rhombohedral CsAcS2 (R3m, rhombohedral) by hybrid DFT (HSE06) → CBM effective mass 0.58 m_e
hexagonal SrGa5 (P6/mmm, hexagonal), (11-20)-oriented surface, t_film = 6.8 Å by optB88-vdW → WF 3.71 eV
monoclinic Ag2SiSe3 (Cm, monoclinic) by DFT (r2SCAN) → atomic volume 24.7 A^3/atom
rhombohedral Sc4Pd2Al (R-3m, rhombohedral), (0001)-oriented surface, t_film = 7.3 Å by DFT (LDA) → theoretical band-gap energy 0.00 eV
tetragonal Hg2ZnTe3 (I-4m2, tetragonal), P-on-Te substitution (P_Te) (next to 4 Hg), 1-in-15 replacement by DFT (r2SCAN) → substitution energy E_sub 1.09 eV
tetragonal Fe3Pt4Cu (P4/mmm, tetragonal) by hybrid DFT (HSE06) → density of states N(E) averaged over approximately EF ± 0.4 eV 0.427 states/eV per atom, spin polarization near the Fermi level -47.81 %, largest single-site spin moment (m_max) 3.546 μB
Ca4ZnAl (P4/mmm), (110) surface, 13.0 Å film by hybrid DFT (HSE06) (remark: doubtful) → density of states N(E) averaged over approximately EF ± 0.2 eV 0.603 states/eV per atom
PtCu3 (Pm-3m), Fe substituting for Pt, 1 in 8 by DFT (r2SCAN) → substitution energy E_sub 1.32 eV
inverse Heusler Fe2CoSi (F-43m, cubic), (110)-oriented surface, t_film = 3.9 Å by r2SCAN+rVV10 → surface energy 2.54 J/m2
orthorhombic Mg2HgHf3Ti3Ag3 (Cmm2, orthorhombic) by TM → atomic volume 18.8 A^3/atom
monoclinic AgZnGaSe3 (Cm, monoclinic) by hybrid DFT (HSE06) → formation enthalpy -0.66 eV/atom
Y3PtIn5 (P-62m), (10-10) surface, 12.8 Å film by DFT (LDA) → WF 3.45 eV
tetragonal AgCu2I4 (P-42m, tetragonal), Zn-on-Cu substitution (Zn_Cu), 1-in-8 replacement by DFT-PBEsol → substitution energy E_sub -1.15 eV
tetragonal HfTi4N4 (I4/m, tetragonal), (001)-oriented surface, t_film = 8.4 Å by rev-vdW-DF2 → WF 3.11 eV
GaVO4 (Cmcm), (110) surface, 9.2 Å film by DFT-PBEsol → ionization energy 4.20 eV
orthorhombic Fe5CoPdPt3 (Pmm2, orthorhombic) by PET-OMat-S (machine-learned potential) → shear modulus (VRH average) 59.82 GPa, Young's modulus E in the Hill approximation 157.8 GPa, highest Γ-point phonon frequency of the simulation cell 232.7 cm⁻¹, excess enthalpy over a mechanical mixture of Pmmm Fe5CoPt4 and Pmmm Fe5CoPd4 -5.259 meV/atom, VRH Poisson's ratio 0.319, longitudinal wave speed cL in a polycrystal 4.209 km s⁻¹
rhombohedral Cs2K2CdP2 (R-3m, rhombohedral) by mBEEF → CBM effective mass 0.35 m_e
titanium(IV) oxide-II (Pbcn, orthorhombic), Ir-on-Ti substitution (Ir_Ti), 1-in-8 replacement by DFT-PBEsol → total magnetic moment per cell 1 μB, largest single-site spin moment (m_max) 0.460 μB
monoclinic Ca8Ga2Si (C2/m, monoclinic), (110)-oriented surface, t_film = 9.9 Å by WC → WF 2.77 eV
triclinic AuTeH (P-1, triclinic), Bi-on-Te substitution (Bi_Te), 1-in-12 replacement by PET-MAD-S 1.6 (machine-learned potential) (remark: doubtful: it includes the strain energy of another functional's geometry) → substitution energy E_sub 0.52 eV
Ti3AlC (R-3m), Ni substituting for Al, 1 in 7 by hybrid DFT (HSE06) → substitution energy E_sub 0.81 eV
triclinic Zn3P2O8 (P-1, triclinic) by vdW-DF-cx → harmonic mean of the directional hole effective masses 1.814 m_e
monoclinic Ta2Nb2CN3 (Cm, monoclinic), Bi-on-Nb substitution (Bi_Nb) (next to 2 C and 4 N), 12.5% Bi-doped by DFT-PBEsol → unit-cell parameter a 12.22 Å, b 3.013 Å, lattice parameter c 5.217 Å, average distance from the dopant site to its 6 nearest neighbors 2.391 Å, ΔV_atom/V_atom 2.941 %
orthorhombic TaWMoP3 (Pmm2, orthorhombic) by DFT (r2SCAN) → unit-cell parameter a 3.220 Å, b 3.260 Å, lattice parameter c 17.00 Å